Compound; Space group; System; Method; Remark; Result
the gas-phase dissociative ionization e⁻ + MoOBr → MoO⁺ + Br + 2 e⁻; -; -; PBE0-D3(BJ)//ωB97X-D3(BJ); "not checked against measurements; a ground state's spin is unsure"; thermodynamic energy threshold E_thr at 0 K 11.69 eV
gas-phase dissociative ionization e⁻ + ZnCl(NMe2) → Zn(NMe2)⁺ + Cl + 2 e⁻; -; -; B2GP-PLYP-D3(BJ)//ωB97X-D3(BJ); not checked against measurements; thermodynamic energy threshold E_thr at 0 K 11.78 eV
fragmentation of adsorbed CH3NH2 into CH3 and NH2 adspecies on Al-terminated Al3Ta(110); -; -; rev-vdW-DF2; -; "stretched C-N bond length in the TS geometry (bond breaking) 2.30 Å; transition-state imaginary-mode wavenumber with immobile slab atoms, sign dropped 556 cm-1; transition-state net Bader charge of the adsorbate -0.62 e; change in forward activation energy on including zero-point energy -0.21 eV"
orthorhombic antipolar ZrO2 (space group No. 61, Pbca) containing magnesium on 3.12% of its cation sites and charge-balancing oxygen vacancies on 1.56% of its O sites; -; polar-phase (001) in-plane lattice, ε_∥ = -1%, this phase in its lowest-energy epitaxial orientation, single quasirandom Zr31MgO63 supercell; r2SCAN; not checked against measurements; energy relative to the polar orthorhombic Pca2_1 film -12.6 meV per formula unit
polar Pca2₁ Hf0.5Zr0.5O2 with cation-site Nb and anion-site N fractions of 12.5% and 6.25% respectively; -; zero pressure, single Hf14Zr14Nb4O60N4 SQS realization, uniform (no nucleation or domain walls) switching through the tetragonal phase; r2SCAN+rVV10; "not checked against measurements; the tetragonal structure is distorted"; "polarization switching barrier 56.8 meV per formula unit; energy of the polarization-reversed state with respect to the starting state, for a fixed dopant arrangement -1.8 meV per formula unit; spontaneous polarization P_s (half the switched charge along c) 54.4 μC/cm2"
an SnS-type monolayer of SnTe; -; at +2% strain along the armchair axis with the other axis held, in a form with no polar shift, on the polar form's lattice; HSE06 on r2SCAN+rVV10 geometries; not checked against measurements; ΔE vs. the polar structure 40.95 meV per 4-atom cell
the reaction CH3CH2OH* → CH3CHOH* + H* on Mo(110) precovered with 5.3 Br per nm²; -; 1.12 nm² cell; harmonic transition-state theory on r2SCAN+rVV10//rev-vdW-DF2; "the same calculation in rev-vdW-DF2 missed its lab check on clean surfaces' barriers; the layer rearranges into a higher form than its reference, and a lower one may exist; the barrier may be too high, as the path starts above the reactants' lowest state"; "log10 of the rate constant of the forward reaction in s⁻¹ at 200 °C 2.9; log10 of the rate constant of the forward reaction in s⁻¹ at 300 °C 4.4; log10 of the rate constant of the forward reaction in s⁻¹ at 400 °C 5.5; 300 °C reverse rate constant per site at unit coverages, log10(k/s⁻¹) 5.0"
wurtzite ZnO; P63mc; interstitial Ar, with the pure elements as reservoirs; r2SCAN with HSE06 band edges; "a lower state may be missing; not checked against measurements"; "defect formation energy at mid-gap 5.21 eV; ground-state defect charge for E_F − E_V = E_g/2 0.00 e"
splitting of a free PF2Br molecule into neutral PFBr and F fragments; -; -; r2SCAN-D4//ωB97X-D3(BJ); not checked against measurements; BDE(0 K) 5.16 eV
4H-silicon carbide; -; point defect Ti_{i}, lowest-energy structure on the migration pathway; HSE06; not checked against measurements; "relaxation volume of the defect with charge +2, electron chemical potential at the VBM 12.2 Å³; relaxation volume for q = +2, E_F at the CBM 13.0 Å³"
CO adsorbed on bare Al(111); -; coverage 0.91 per nm², intact; RPA@PBEsol//r2SCAN+rVV10; not checked against measurements; adsorption energy (negative if bound) 0.04 eV
Sc-doped m-HfO2 (P21/c), 12.5 cat% Sc, with 3.12% compensating O vacancies; -; σ = 0, single SQS configuration, Hf28Sc4O62; r2SCAN+rVV10; -; "β 99.4 deg; V/N_cation 34.27 Å³"
bilayer WSSe with the Se–Se interface (S–W–Se/Se–W–S) and AbA BcB stacking; -; sites labeled bottom to top, uppercase for anions and lowercase for cations; rev-vdW-DF2 with spin-orbit coupling; not checked against measurements; "VB1–VB2 splitting at K 51 meV; electrostatic potential offset Δφ of the upper layer relative to the lower (averaged over atomic positions) -36.7 mV"
a-Si3N4 with 4.3 NH2/nm² and 4.3 NH/nm²; -; "bis(cyclopentadienyl)dimethylhafnium adsorbed on a full inhibitor layer of butanal (bound by butanal → C4H8O*; 0.9 per nm²), 1.16 nm² surface unit cell, gas-phase pressure of 10 Pa"; transition-state theory on r2SCAN+rVV10; "not checked against measurements; one patch of a glass that a learned potential made; the slab has a lower form; with estimated vibrations"; base-10 logarithm of the equilibrium fractional coverage of the intact adsorbate at 250 °C, without reactions -6.2
splitting of adsorbed SiH3N(C(CH3)(NCH3))(CH3) into surface-bound SiH3 and N,N'-dimethylacetamidinate fragments on the (111) face of copper; -; Me-amd: N,N'-dimethylacetamidinate; harmonic transition-state theory on rev-vdW-DF2; "this method missed its lab check on barriers; it probably has a faster way to split"; "log10 of the rate constant of the forward reaction in s⁻¹ at 200 °C 8.1; log10 of the rate constant of the forward reaction in s⁻¹ at 300 °C 8.9; log10 of the rate constant of the forward reaction in s⁻¹ at 400 °C 9.4; 300 °C reverse rate constant per site at unit coverages, log10(k/s⁻¹) 6.0; log10 of the probability of reaction per surface impingement from the gas at 300 °C -2.8"
free-standing (112) slab of tetragonal (P42/nmc) ZrO2 with 8 cation layers; -; top and bottom surfaces each with 1 × (3 O removed, 2 N put in their place) per 37 Å² in-plane cell, indices in the 3.6 × 3.6 × 5.2 Å basis; r2SCAN+rVV10; "not checked against measurements; it may have no barrier to the lower form; only metastable"; "effective coordination number in cation layer 7, counted from the surface with the higher vacuum level 5.9; effective coordination number in cation layer 8, counted from the surface with the higher vacuum level 4.7"
a-SiBCN (8 at.% H, Si28B24N54C8H10 supercell); -; reaction B-C + H2 → B-H + H-C of one molecule with one B-C bond, at one 1.64 Å bond picked for a low transition state, with the attacked B bonded to 1 N and 2 C, and the leaving C to 2 B and 2 Si at angles of 91°, 117° and 121° to the bond, at the transition state; r2SCAN+rVV10; "the glass is a bond-switching model; other bonds change too"; "Bader charge on the attacked B atom 1.88 e; net Bader charge on the departing C -2.26 e; Bader charge on the attacking H atom of the molecule -0.36 e; QTAIM charge of the transferred H atom 0.09 e"
Si(100)-(2×1):F with F–Si–Si–F dimers; -; "Cl atom (bonded to Mo; one of 2 alike) of intact adsorbed MoO2Cl2, surface coverage 0.85 nm⁻²"; r2SCAN ΔSCF on r2SCAN+rVV10 geometries; "its lab check passed, but had no case like this; a bond of the surface opens; less sure, as electrons probably drifted into a level that the hole pulls down"; Cl 2p3/2 core-electron binding energy (CEBE) from the adsorbate-free substrate's vacuum level on a scale anchored to one measured line 204.75 eV
the gas-phase reaction Se(NMe2)2 + NH3 → Se(NH2)(NMe2) + HNMe2; -; -; transition-state theory on r2SCAN-D4//ωB97M-V; "not checked against measurements; the barrier from the reactants' complex may be much higher"; "log10 of the pseudo-first-order rate constant in s⁻¹ at 100 Pa of co-reactant and 200 °C -11.2; log10 of the pseudo-first-order rate constant in s⁻¹ at 100 Pa of co-reactant and 300 °C -8.9; log10 of the pseudo-first-order rate constant in s⁻¹ at 100 Pa of co-reactant and 400 °C -7.2"
reaction Rh(CH2CHCHCH2)(Cp)* → Rh(CH2CHCCH2)(Cp)* + H* on Rh(211); -; -; harmonic transition-state theory on optB88-vdW//rev-vdW-DF2; the same calculation in rev-vdW-DF2 missed its lab check on barriers; "log10 of the rate constant of the forward reaction in s⁻¹ at 200 °C 2.2; log10 of the rate constant of the forward reaction in s⁻¹ at 300 °C 4.1; log10 of the rate constant of the forward reaction in s⁻¹ at 400 °C 5.4; 300 °C reverse rate constant per site at unit coverages, log10(k/s⁻¹) -2.0; log10 of the probability of reaction per surface impingement from the gas at 300 °C 0.0"
w-AlN:In with In at 8.33% of cation sites; -; (0001) monodomain film, in-plane biaxial strain -1%, a single quasi-random Al44In4N48 configuration; r2SCAN; not checked against measurements; "piezoelectric constant e33 1.23 C/m²; piezoelectric constant e31 -0.63 C/m²; piezoelectric constant e15 -0.39 C/m²; piezoelectric modulus e31,f of a laterally clamped film -0.96 C/m²"
cubic Laves phase Al2Sc; -; r²SCAN geometry; PBEsol + Boltzmann transport with a constant mean free path; the same calculation in r2SCAN missed its lab check; "Hall carrier concentration n_H at 295 K (from the magnitude of the mean R_H) 2.13 ×10²² cm⁻³; Hall mobility per nm of mean free path at 295 K 2.11 cm²/(V s)"
monoclinic W2As3; C2/m; r2SCAN-optimized geometry with lattice parameters b < c < a; HSE06 + Boltzmann transport with a constant relaxation time; "the same calculation in r2SCAN missed its lab check on Hall coefficients for a constant mean free path; a component's sign depends on the scattering that is assumed"; directionally averaged low-field Hall coefficient R_0 at T = 295 K 1.80 ×10⁻¹⁰ m³/C
PtAl2; Fm-3m; interstitial Al; r2SCAN + dilute-defect thermodynamics; not checked against measurements; effective defect formation energy in the stoichiometric compound at low temperature 0.55 eV